Calculated properties

Task: estimate the r2SCAN+rVV10 result for the band of the O-H stretch of hydrogen-bonded OH bonded to Si (one mode per cell) at the reacting site after the step O-SiMe3* + AlMe2(OiPr) → O-AlMe(OiPr)* + SiMe4 (earlier: SiMe3(NMe2) binds at O-H and loses NMe2 as HNMe2) on α-cristobalite SiO₂(101) surface with 4.9 single silanol groups per nm² (1.6 nm² per periodic cell) (remark: not checked against measurements; the product may have lower forms).
Answer: infrared intensity (per cell, field normal to the surface) 430 km/mol